Computed values

Task: estimate the hybrid DFT (HSE06) result for Cs2Na2Mg4As3P (space group I4mm).
Answer: calculated E_gap 1.47 eV

Task: estimate the hybrid DFT (HSE06) result for K3NaN4Br2 (space group Cm).
Answer: calculated E_gap 0.00 eV